F6 Mn1 Sr1 (R3̄m, rhombohedral), (112̄0) slab, film 10.7 angstroms in thickness by PBEsol+U => E_vac − E_VBM 8.86 eV
TlSe-type InGaSe₂, neutral gallium-on-selenium antisite, 32-atom supercell by HSEsol => density of states N(E) averaged over approximately EF ± 0.4 eV 0.091 states/eV per atom